With r²SCAN, we obtain for the O 1s core level of α-TeO2 in P41212 (reference: IrO2, in space group 136) a core-level binding energy referenced to the VBM of 528.67 eV, a core-level ΔEb of -1.33 eV, a core-level shift excluding final-state screening of -2.58 eV and a screening contribution to ΔEB of 1.25 eV.